Calculated properties

Crystal & Symmetry & Case & Theory & Remark & Quadrupole coupling eQVzz/h of ²⁷Al [MHz] & Net spin on the atom (in its Voronoi cell) [electrons] \\
\hline
alpha-Al2O3 & R-3c & In on Al's site, charge -1, spin 1/2, about C3 symmetry, nucleus: Al with 6 O at 1.85 to 1.99 Å, 4.84 Å from the atom with the most spin, mean of 3 alike & r²SCAN on HSE06 geometries & this charge is never the stable one & 2.27 & 0.002 \\